First-principles data

compound; symmetry; case; functional; remark; result
Ge2O3; -; free-standing 2D crystal; HSE06 hybrid DFT; -; valence band maximum below the vacuum level 6.62 eV
tetragonal MgMnRh2; P4/mmm, No. 123; neutral missing manganese atom, 32-site supercell; GGA-PBEsol; -; "N(E) within ~0.4 eV of EF 0.698 states/eV per atom; spin polarization P close to the Fermi level 3.97 %; total spin magnetic moment of the cell 4.076 μ_B; largest local magnetic moment (spin contribution) 3.420 μ_B"
sanmartinite (ZnWO4); -; tungsten-site ruthenium, 1/4 substitution; r2SCANh; doubtful; calculated largest eigenvalue gap in the neighborhood of the Fermi level 1.329 eV
Mg4AgIn5; -; (110) film, about 9 Å thick; GGA-PBEsol; -; work function φ 4.05 eV